Calculated properties

Calculations on an O atom (bonded to 2 Ga and 1 Zn; 1.75 Å from the defect) at interstitial H (charge +1; as a hydroxyl; nearest metals Ga at 2.4 Å, Zn at 2.4 Å, Ga at 2.7 Å, Ga at 2.7 Å and Zn at 2.9 Å) in a-Ga-Zn-O (cation ratio Ga:Zn = 1:1) with DFT (r2SCAN) (remark: not checked against measurements; a learned potential made the glass; includes a lasting rearrangement of the glass; without the cell's charged background, about 0.2 eV higher per unit of positive charge; with the core hole its sign may differ) yield an initial-state ΔBE(O 1s) vs. the O mean in the defect-free film of 0.16 eV and an initial-state O 1s core-level shift (CLS) from the same atom's binding energy in the pristine structure of 0.29 eV.
With ωB97X-D3(BJ), we obtain for the RhH<sub>3</sub>···AlH<sub>2</sub>Cl product complex formed by gas-phase ligand exchange between RhH<sub>2</sub>Cl and AlH<sub>3</sub> (calculated as a singlet) an aluminum–chlorine distance for the bond that the reaction forms of 2.11 Å and a Mayer bond order for the aluminum–chlorine bond established in the course of the reaction of 1.14.
With HSE06 ΔSCF on r²SCAN+rVV10 geometries, we obtain for a surface Ge atom (bonded to 3 Ge, and to N of the adsorbate; 0.5 Å below the adsorbate-free surface's top heavy atom; one of 2 alike) beside intact adsorbed Sn(NMe2)4 on clean Ge(100)-p(2×2) with buckled dimers (at a coverage of 0.78/nm²) (remark: its lab check passed, but had no case like this; a 3p hole stands in for the 3d one; at best metastable, as a reacted form is lower) a binding energy E<sub>b</sub> of the germanium 3d5/2 level with respect to the vacuum level of the surface without adsorbates (calibrated to one measured line) of 34.25 eV and a Ge 3d5/2 BE shift from the substrate signal of 0.43 eV.
Calculations on one Sn adatom at the triangular-microfaceted B step of the Ag(111) surface with RPBE (remark: the same calculation in r2SCAN+rVV10 missed its lab check on barriers; the adatom is metastable, as it's lower once it enters or rearranges the surface) yield a terrace hopping barrier, upper terrace of 0.019 eV, a hop barrier for an adatom attached at the step's foot, moving along the step of 0.267 eV, an energy barrier for an adatom at the upper step edge to hop down to the lower terrace of 0.478 eV, an ESB for a descending hop (descent transition state relative to terrace transition state) of 0.435 eV, a step-descent barrier by exchange, from the upper step edge of 0.000 eV and an additional step-edge barrier for exchange descent, taken as descent saddle energy minus terrace saddle energy of -0.043 eV.